* orthorhombic YScInN₃ (Imm2): DFT (PBE) a-axis lattice constant 3.337 Å, cell length b 4.735 Å, c-axis length 9.914 Å, ρ_calc 6.163 g/cc, ⟨dNN⟩ 2.304 Å, average bond length from Y to its 6 closest atoms 2.378 Å
* WC-type TaN: DFT (PBE) a-axis lattice constant 2.950 Å, c-axis length 2.898 Å, ρ_calc 14.83 g/cc, ⟨dNN⟩ 2.236 Å, minimum atomic pair distance r_min 2.236 Å [experimental value: a = 2.933, c = 2.864 Å (WC type, formed under pressure); TaN (ε, hexagonal, P-62m): density = 14.3 g/cm³]